* TlCu3HfSe4 in P-43m: MACE-MPA-0 (machine-learned potential) formation enthalpy -0.45 eV atom⁻¹